trigonal YLuO3 [P3m1, no. 156], (0001) plane strained biaxially by +3.6%; GW (G0W0@PBE) (remark: doubtful: the result may have an error that comes from the set-up or the analysis); theoretical band gap 5.05 eV
rhombohedral Pb3Sn2S2Se3 [R-3m, no. 166], biaxially strained by +3% in the (10-10) plane, cell otherwise fixed; DFT (PBE) (remark: doubtful: the gap is so narrow that the bands may be crossed or inverted); theoretical smallest direct gap 0.240 eV
orthorhombic zirconium cobalt hydride [Cmcm, no. 63], treated as non-magnetic; DFT (r2SCAN); density of states within about 0.2 eV of the Fermi level 0.490 states/eV per atom; energy relative to the ferromagnetic start 154.7 meV per Co atom
trigonal Sb8Se3Te [P3m1, no. 156]; r2SCAN+D3(BJ); density 6.430 g/cm³; mean distance to the nearest neighbour 2.896 Å; lattice constant a 4.145 Å; lattice constant c 23.24 Å; mean distance from the Sb site to its 6 nearest neighbours 3.072 Å
hexagonal zirconium nitride [P6_3/mmc, no. 194]; rev-vdW-DF2; density of states within about 0.2 eV of the Fermi level 0.269 states/eV per atom
SrRuO3 [Imma]; DFT (r2SCAN) (remark: doubtful: it includes the strain energy of another functional's geometry); formation energy -2.07 eV/atom
trigonal Ga3Al3As5Sb [P3m1, no. 156], (0001) plane strained biaxially by -2%; hybrid DFT (HSE06); theoretical smallest direct gap 0.754 eV
cubic aluminum fluoride [Pm-3m, no. 221]; DFT (PBE) (remark: without LO-TO splitting); highest zone-center phonon 629 cm-1